CaAu2Si2 (I4/mmm) was studied in PBEsol + SOC, where its superconducting gap equals 0.022 meV, its London penetration depth equals 43 nm, its coherence length equals 6100 nm, its Sommerfeld coefficient with phonon enhancement equals 4.4 mJ/(K² mol of formula units), its states of both spins at Fermi level equals 0.27 per eV per atom and its plasma energy equals 5.5 eV.
Within PBEsol + SOC, Au3TiTe4 (P-43m) is found to have a superconducting gap of 0.11 meV, a London penetration depth of 100 nm, a coherence length of 420 nm, a Sommerfeld coefficient with phonon enhancement of 17 mJ/(K² mol of formula units), a states of both spins at Fermi level of 0.59 per eV per atom and a plasma energy of 2.4 eV.
Ga5Pd (I4/mcm) was studied in DFT (r2SCAN), where its superconducting gap equals 0.12 meV, its London penetration depth equals 47 nm, its coherence length equals 1100 nm, its Sommerfeld coefficient with phonon enhancement equals 4.2 mJ/(K² mol of formula units), its states of both spins at Fermi level equals 0.20 per eV per atom and its plasma energy equals 5.1 eV.
OsLaSi3 (I4mm) was studied in PBEsol + SOC, where its superconducting gap equals 0.14 meV, its gap spread equals 46 %, its London penetration depth equals 61 nm, its coherence length equals 530 nm, its Sommerfeld coefficient with phonon enhancement equals 7.2 mJ/(K² mol of formula units) and its states of both spins at Fermi level equals 0.42 per eV per atom.
Zn4Ca (I4/mmm) was studied in DFT (r2SCAN), where its superconducting gap equals 0.20 meV, its gap spread equals 23 %, its London penetration depth equals 34 nm, its coherence length equals 600 nm, its Sommerfeld coefficient with phonon enhancement equals 8.7 mJ/(K² mol of formula units) and its states of both spins at Fermi level equals 0.47 per eV per atom.
Within DFT (r2SCAN), Pt3Ta (Pmmn) is found to have a superconducting gap of 0.075 meV, a London penetration depth of 63 nm, a coherence length of 810 nm, a Sommerfeld coefficient with phonon enhancement of 6.6 mJ/(K² mol of formula units), a states of both spins at Fermi level of 0.49 per eV per atom and a plasma energy of 3.8 eV.
Within DFT (r2SCAN), B2 HgLu is found to have a superconducting gap of 0.033 meV, a London penetration depth of 43 nm, a coherence length of 3200 nm, a Sommerfeld coefficient with phonon enhancement of 3.5 mJ/(K² mol of formula units), a states of both spins at Fermi level of 0.52 per eV per atom and a plasma energy of 5.5 eV.
Ca2SnGe2 (P4/mbm) was studied in DFT (r2SCAN), where its superconducting gap equals 0.23 meV, its gap spread equals 48 %, its London penetration depth equals 59 nm, its coherence length equals 390 nm, its Sommerfeld coefficient with phonon enhancement equals 7.0 mJ/(K² mol of formula units) and its states of both spins at Fermi level equals 0.38 per eV per atom.
ζ-Ti4N3 was studied in DFT (r2SCAN), where its superconducting gap equals 0.41 meV, its gap spread equals 52 %, its London penetration depth equals 67 nm, its coherence length equals 120 nm, its Sommerfeld coefficient with phonon enhancement equals 11 mJ/(K² mol of formula units) and its states of both spins at Fermi level equals 0.45 per eV per atom.
Ga2SrBaSi2 (P-3m1) was studied in DFT (r2SCAN), where its superconducting gap equals 1.4 meV, its gap spread equals 32 %, its London penetration depth equals 87 nm, its coherence length equals 34 nm, its Sommerfeld coefficient with phonon enhancement equals 13 mJ/(K² mol of formula units) and its states of both spins at Fermi level equals 0.37 per eV per atom.
Y3Ir2AuIn3 (P-62m) was studied in DFT (r2SCAN), where its superconducting gap equals 0.32 meV, its gap spread equals 30 %, its London penetration depth equals 62 nm, its coherence length equals 170 nm, its Sommerfeld coefficient with phonon enhancement equals 27 mJ/(K² mol of formula units) and its states of both spins at Fermi level equals 0.76 per eV per atom.
Within DFT (r2SCAN), Ga4NiY (Cmcm) is found to have a superconducting gap of 0.087 meV, a London penetration depth of 49 nm, a coherence length of 1100 nm, a Sommerfeld coefficient with phonon enhancement of 6.4 mJ/(K² mol of formula units), a states of both spins at Fermi level of 0.31 per eV per atom and a plasma energy of 4.8 eV.
Within PBEsol + SOC, MoTaC (P4/nmm) is found to have a superconducting gap of 1.9 meV, a gap spread of 36 %, a London penetration depth of 47 nm, a coherence length of 29 nm, a Sommerfeld coefficient with phonon enhancement of 8.6 mJ/(K² mol of formula units) and a states of both spins at Fermi level of 0.63 per eV per atom.
Within DFT (r2SCAN), Cu4RuY5 (P4/mmm) is found to have a superconducting gap of 0.036 meV, a London penetration depth of 54 nm, a coherence length of 2000 nm, a Sommerfeld coefficient with phonon enhancement of 20 mJ/(K² mol of formula units), a states of both spins at Fermi level of 0.61 per eV per atom and a plasma energy of 4.3 eV.
HfPdAs (P-62m) was studied in PBEsol + SOC, where its superconducting gap equals 0.23 meV, its gap spread equals 48 %, its London penetration depth equals 91 nm, its coherence length equals 180 nm, its Sommerfeld coefficient with phonon enhancement equals 5.1 mJ/(K² mol of formula units) and its states of both spins at Fermi level equals 0.46 per eV per atom.
Within DFT-PBEsol, Ru4YB4 (I4_1/acd) is found to have a superconducting gap of 0.98 meV, a gap spread of 32 %, a London penetration depth of 110 nm, a coherence length of 21 nm, a Sommerfeld coefficient with phonon enhancement of 31 mJ/(K² mol of formula units) and a states of both spins at Fermi level of 0.86 per eV per atom.
Within PBEsol + SOC, PdLaSb2 (P4/nmm) is found to have a superconducting gap of 1.1 meV, a gap spread of 59 %, a London penetration depth of 89 nm, a coherence length of 29 nm, a Sommerfeld coefficient with phonon enhancement of 18 mJ/(K² mol of formula units) and a states of both spins at Fermi level of 0.77 per eV per atom.
Ge5Te6 (R-3m) was studied in DFT (r2SCAN), where its superconducting gap equals 0.62 meV, its gap spread equals 38 %, its London penetration depth equals 88 nm, its coherence length equals 73 nm, its Sommerfeld coefficient with phonon enhancement equals 30 mJ/(K² mol of formula units) and its states of both spins at Fermi level equals 0.62 per eV per atom.
GaNb3C (Cmcm) was studied in DFT (r2SCAN), where its superconducting gap equals 0.27 meV, its gap spread equals 62 %, its London penetration depth equals 73 nm, its coherence length equals 190 nm, its Sommerfeld coefficient with phonon enhancement equals 8.2 mJ/(K² mol of formula units) and its states of both spins at Fermi level equals 0.46 per eV per atom.
C40 TaGe2 was studied in PBEsol + SOC, where its superconducting gap equals 0.22 meV, its gap spread equals 26 %, its London penetration depth equals 65 nm, its coherence length equals 290 nm, its Sommerfeld coefficient with phonon enhancement equals 4.4 mJ/(K² mol of formula units) and its states of both spins at Fermi level equals 0.41 per eV per atom.
IrBaGe3 (I4mm) was studied in DFT (r2SCAN), where its superconducting gap equals 0.035 meV, its London penetration depth equals 60 nm, its coherence length equals 2700 nm, its Sommerfeld coefficient with phonon enhancement equals 5.4 mJ/(K² mol of formula units), its states of both spins at Fermi level equals 0.33 per eV per atom and its plasma energy equals 3.9 eV.
Within PBEsol + SOC, ZrPtAl (P-62c) is found to have a superconducting gap of 0.049 meV, a London penetration depth of 130 nm, a coherence length of 670 nm, a Sommerfeld coefficient with phonon enhancement of 4.3 mJ/(K² mol of formula units), a states of both spins at Fermi level of 0.43 per eV per atom and a plasma energy of 1.8 eV.
MgZn2-type Re2Sc was studied in DFT (r2SCAN), where its superconducting gap equals 0.49 meV, its gap spread equals 74 %, its London penetration depth equals 59 nm, its coherence length equals 110 nm, its Sommerfeld coefficient with phonon enhancement equals 7.6 mJ/(K² mol of formula units) and its states of both spins at Fermi level equals 0.66 per eV per atom.
NiZr3O (Cmcm) was studied in DFT (r2SCAN), where its superconducting gap equals 0.44 meV, its gap spread equals 60 %, its London penetration depth equals 77 nm, its coherence length equals 95 nm, its Sommerfeld coefficient with phonon enhancement equals 12 mJ/(K² mol of formula units) and its states of both spins at Fermi level equals 0.62 per eV per atom.